Simulation summary

Q: What does r²SCAN give for ScMoAl (space group Amm2)?
A: The mean Bader basin volume V_Bader of Sc is 11.9 Å^3, the mean Bader basin volume V_Bader of Mo is 25.4 Å^3 and the mean Bader basin volume V_Bader of Al is 16.6 Å^3.

Task: estimate the r²SCAN result for orthorhombic Cs2KNaSn4 (space group Cmcm).
Answer: mean Bader basin volume V_Bader of Cs 43.2 Å^3, mean Bader basin volume V_Bader of K 27.5 Å^3, mean Bader basin volume V_Bader of Na 11.7 Å^3 and mean Bader basin volume V_Bader of Sn 52.1 Å^3